Simulation summary

[HSE06] diamond cubic Si (Fd-3m), Pt on Si's site next to interstitial F, charge 0, spin 1/2, about Cs symmetry, nucleus: Si with 4 Si at 2.34 to 2.37 Å, 4.02 Å from the atom with the most spin, mean of 2 alike (remark: sensitive to the k-mesh; the isotropic part lacks core polarization): ²⁹Si isotropic hf coupling (A_xx + A_yy + A_zz)/3 = -15.7 MHz, anisotropic part b of the silicon-29 hyperfine interaction (where A∥ = a + 2b) = -3.10 MHz